Formula & Symmetry & Method & Remark & Formation energy referenced to the I-4m2 phases of Ga2AlAs2P and Ga2AlN2P [meV atom⁻¹] \\
\hline
monoclinic Al2 As1 Ga4 N3 P2 & C2, monoclinic & DFT-PBE & - & 88.55 \\
Ga2AlAsNP & C2221 & SCAN & doubtful: it includes the strain energy of another functional's geometry & 49.17 \\